Calculated properties

- aluminum nitride, C_N-Si_Al associate: PBE0 E_b (C_N• + Si_Al• → (C_N-Si_Al)••, energy released on pairing) -0.16 eV, E_b (C_N× + Si_Al• → (C_N-Si_Al)•, energy released on pairing) 0.49 eV, E_b (C_N′ + Si_Al• → (C_N-Si_Al)×, energy released on pairing) 1.24 eV
- HZO [Pc, #7], Mg_Hf-Mg_Hf associate, ordered alloy structure: HSE06 hybrid DFT (remark: the host may rearrange around Mg_Hf–Mg_Hf(0); the host may rearrange around Mg_Hf(0)) E_b (Mg_Hf× + Mg_Hf× → (Mg_Hf-Mg_Hf)×, energy released on pairing) 1.95 eV